Computed values

r2SCAN-D4//ωB97X-D3(BJ) predicts that the splitting of a free ZrOBr2 molecule into neutral ZrBr2 and O fragments (remark: not checked against measurements) has a BDE(0 K) of 7.58 eV. rev-vdW-DF2 predicts that the reaction Ir(CH3)(CO)3* + H* → Ir(CO)3* + CH4* on Al/Ir-terminated IrAl(110) (remark: this method puts whole depositions too far uphill) has a ΔEr (each adsorbed species calculated separately) of -0.09 eV.